Computed values

compound & symmetry & system & functional & remark & result \\
\hline
gadolinium-doped ZrO2 in the polar Pca2_1 phase, Gd on 6.25% of cation sites with compensating V_O on 1.56% of O sites & - & (111) film at +1% biaxial strain, one quasi-random Zr30Gd2O63 cell & r2SCAN+rVV10 & - & average dynamical charge of Gd, Born (transverse) 4.05 e; average dynamical charge of Zr, Born (transverse) 5.35 e; average dynamical charge of O, Born (transverse) -2.67 e \\
beta-Ga2O3 & C2/m & Zr on Ga's site, charge +1, on the Ga site with 6 O at 1.94 to 2.07 Å, atom: Ga with 4 O at 1.82 to 1.86 Å, 3.3 Å from the defect & PBEsol ΔSCF on r2SCAN geometries & such values missed their lab check, which had only other elements & Ga 2p core-level shift relative to the same site in the perfect crystal 0.47 eV; Ga 2p XPS chemical shift vs. the mean of all gallium sites in the defect-free crystal 0.54 eV \\
molybdenum (Mo) & Im-3m, cubic & migration of the Cl interstitial, at the highest saddle for diffusion in three dimensions, Cl next to 5 Mo & r2SCAN & - & partial charge on chlorine from Bader analysis -0.98 e; chlorine atomic volume V from Bader partitioning 12.8 Å^3 \\
nickel monoaluminide (NiAl) & Pm-3m, cubic & step running along the [1-10] direction on the (110) facet, unreconstructed, one layer high, from the vicinal (2 2 -1) surface with terraces 5.7 Å wide, lowest-energy edge termination in PBEsol at midway chemical potentials, whose least coordinated atom is Al with 7 neighbours, with 0.5 more Al atoms per period than the crystal and its terraces would have & LDA on rescaled PBEsol geometries & the same calculation in r2SCAN+rVV10 missed its lab check & step formation energy per period at chemical potentials midway between the elemental limits 478 meV; step energy per unit length at chemical potentials midway between the pure-element limits 119.1 meV/Å; step energy per repeat unit under Ni-rich conditions (Δμ_Ni = 0 relative to elemental Ni) 833 meV; step energy per repeat unit under Al-rich conditions (Δμ_Al = 0 relative to elemental Al) 123 meV \\
hydroxylated α-cristobalite SiO2(101) (single silanols, 4.9 OH/nm²) & - & C atom (in C8H21HfN2; bonded to 2 H, N and C; C-N 1.45 Å, C-C 1.53 Å) of the adsorbed product of the step O-Hf(NEt2)3* → O-HfH(NEt2)2* + EtN=CHMe (earlier: Hf(NEt2)4 binds at O-H and loses NEt2 as HNEt2), coverage 0.61 per nm² & r2SCAN ΔSCF on r2SCAN+rVV10 geometries & its lab check passed, but had no case like this; the product may have lower forms & C 1s XPS binding energy referred to the vacuum level of the surface before adsorption and calibrated to a single measured peak 291.21 eV \\
amorphous indium zinc oxide with an atomic In:Zn ratio of 2:1 & - & O atom (bonded to 2 In and 2 Zn; 2.83 Å from the defect) at an O vacancy holding one H (charge -1; as H on metal; the missing O was bonded to 3 In and 1 Zn; nearest metals Zn at 1.8 Å, In at 1.8 Å, In at 2.2 Å, Zn at 2.9 Å and In at 3.2 Å) & r2SCAN & not checked against measurements; a learned potential made the glass; it may ionize in a larger cell; metals trap two of the electrons, and in HSE06 such forms are almost never as stable as charge +1; without the cell's charged background, about 0.2 eV higher per unit of positive charge; with the core hole its sign may differ & O 1s binding energy shift in the initial-state approximation, relative to the O mean in the pristine film 0.51 eV; ΔEB(O 1s, initial state) with respect to the same site in the defect-free cell 0.18 eV \\
first intermediate in the aqueous cleavage of the Si-N bond of SiF3-N(SiH3)2 (a cluster model of silicon nitride) by F⁻ & - & 3 further explicit waters, etchant at 1 mol/L, associative path; at this point: adduct & ωB97M-V/SMD//B3LYP-D4 & - & Si-N WBO (bond to leaving group) 0.73; IAO partial charge of the central Si 1.99 e; leaving N atom charge (IAO) -1.34 e \\
Cp-to-CHCHCHCHCH conversion on Ni(111) (both species adsorbed) & - & - & r2SCAN+rVV10//rev-vdW-DF2 & not checked against measurements & reaction energy E_rxn, non-interacting separate adsorbates 0.49 eV \\
Al3Ta & I4/mmm & interstitial Ta, D022 structure & RPBE & the same calculation in r2SCAN missed its lab check on diffusion in compounds; its lowest form is Ta on Al's site plus Al interstitial & transition-state energy for migration along the c axis, referenced to the unreconstructed defect 0.69 eV \\
the reaction CHNH* → CH* + NH* on Co(0001) & - & - & RPBE//rev-vdW-DF2 & not checked against measurements & reaction energy E_rxn, non-interacting separate adsorbates -0.37 eV \\
bare (-111) surface of monoclinic HfO2 & - & C atom (in C5HF6O2; bonded to 3 F and C; C-F 1.34 to 1.35 Å, C-C 1.55 Å) of reacted hexafluoroacetylacetone (enol) (split into C5HF6O2 (on Hf) and H (on O)), coverage 0.76 per nm² & r2SCAN on r2SCAN+rVV10 geometries & other products may be lower & Q_Bader of C (ground state) 1.86 e; QTAIM charge of C in the presence of the core hole, including the hole's charge 0.92 e; Bader electrons gained by the adsorbate upon core-hole creation (overestimates the charge transfer) 0.12 \\
clean Cu(111) & - & methoxo(methyl)bis(methylcyclopentadienyl)hafnium adsorbed, 1.48 nm² cell & r2SCAN+rVV10 & - & adsorption energy for molecular (undissociated) adsorption, negative if favourable -1.19 eV \\
single Rh adatom at a B-type step on Rh(111) with Si in every other edge site & - & - & transition-state theory on r2SCAN+rVV10 with PBEsol's prefactor & this method missed its lab check on barriers; the slab's magnetism may be an artefact; the added element's arrangement is assumed & jump rate per path parallel to the step at its foot, 25 °C 1.3e-05 s⁻¹; jump rate per path parallel to the step at its foot, 100 °C 0.040 s⁻¹; jump rate per path parallel to the step at its foot, 250 °C 360 s⁻¹; jump rate per path parallel to the step at its foot, 400 °C 56000 s⁻¹ \\
wurtzite Al0.67Sc0.33N with B on 16.7% of the cation sites & - & (0001) film at -1% biaxial strain, one quasi-random Al24Sc16B8N48 cell & r2SCAN & not checked against measurements & longitudinal bulk acoustic wave velocity along the c axis, open circuit 8.68 km/s \\
beta-silicon carbide & - & B-for-Si substitution, 3C polytype, charge 0, spin 1/2, about C3v symmetry, nucleus: C with 1 B at 1.65 Å and 3 Si at 1.91 Å, 3.12 Å from the atom with the most spin, mean of 3 alike & r2SCAN on HSE06 geometries & - & spin density integrated over the atom's Voronoi cell 0.035 electrons \\
cleavage of the Si–Ge bond by aqueous HF2⁻ in the SiH(GeH3)F-GeH3 cluster model of SiGe & - & 3 further explicit waters, etchant at 1 mol/L, associative path & PBE0-D3(BJ)/SMD//B3LYP-D4 & this method missed its lab check & product-complex free energy at 25 °C, referenced to the free reactants -68.4 kJ mol⁻¹ \\
gas-phase dissociative ionization e⁻ + RuCp2 → RuCp + Cp⁺ + 2 e⁻ & - & - & r2SCAN-D4//ωB97X-D3(BJ) & not checked against measurements & thermochemical reaction threshold ΔE(0 K) 14.06 eV \\
layered hexagonal GaN doped with 8.33 cat% Sc, held flat & - & clamped to the wurtzite phase's (0001) plane at +1% biaxial strain, one quasi-random Ga44Sc4N48 cell & LDA & not checked against measurements & lattice constant a 3.212 Å; lattice parameter c 4.866 Å \\
gas-phase dissociation iPrCpH → C5H5 (SMILES [C]1=CC=CC1) + iPr & - & parent molecule: 1-isopropylcyclopentadiene & B2GP-PLYP-D3(BJ)//ωB97X-D3(BJ) & not checked against measurements & energy required to break the bond at T = 0 K 4.45 eV \\
amorphous indium zinc oxide with an atomic In:Zn ratio of 1:1 & - & O atom (bonded to 3 In and 1 Zn; 2.79 Å from the defect) at an O vacancy holding one H (charge +1; as H on metal; the missing O was bonded to 3 In and 1 Zn; nearest metals Zn at 1.9 Å, In at 2.2 Å, In at 2.6 Å, In at 2.7 Å and Zn at 2.7 Å) & r2SCAN & such values missed their lab check; a learned potential made the glass & ¹⁷O quadrupolar coupling constant C_Q 2.95 MHz; EFG asymmetry parameter η 0.71 \\
neutral Se atom interacting with a neutral Sn atom in vacuum & - & lowest electronic state found, relative to the separate atoms & scalar-relativistic CCSD(T) & not checked against measurements & interatomic potential energy U(r) at r = 0.35 Å 6899.7 eV; interatomic potential energy U(r) at r = 0.4 Å 4887.1 eV; interatomic potential energy U(r) at r = 0.8 Å 513.1 eV; interatomic potential energy U(r) at r = 0.9 Å 312.0 eV; interatomic potential energy U(r) at r = 1 Å 192.6 eV; interatomic potential energy U(r) at r = 1.1 Å 121.6 eV \\
tetragonal P42/nmc HfO2 with C substituting 3.12% of the cations & - & stress-free, one quasi-random Hf31CO64 cell & r2SCAN+rVV10 & this method missed its lab check; the tetragonal cell is distorted, and is tetragonal only on average & energy above the polar orthorhombic phase (Pca2_1) 53.9 meV per formula unit \\
Cl/Si0.5Ge0.5(100)-(2×1) at a coverage of 1 Cl per dimer atom & - & recoil ejection of SiCl from the surface, kick along the outward normal to the group SiCl as a whole, which has 3 Si-Ge bonds to the surface and whose Si lies 2.03 Å below the highest atom, 1.22 nm² cell at 0 K, one trajectory after a recoil of 7.69 eV & r2SCAN molecular dynamics & - & SiCl kinetic energy perpendicular to the surface at 125.2 fs 1.18 eV; SiCl kinetic energy perpendicular to the surface at 150.55 fs 1.00 eV; SiCl kinetic energy perpendicular to the surface at 179.85 fs 0.87 eV \\
cyclo[CH2CHCHCHCHCH] adsorbed on the Si-terminated (112) surface of tetragonal MoSi2 & - & - & rev-vdW-DF2 & - & nearest-neighbour C_ads–Si_surf distance 1.96 Å; r_max(C–C), adsorbate-internal bonds 1.54 Å \\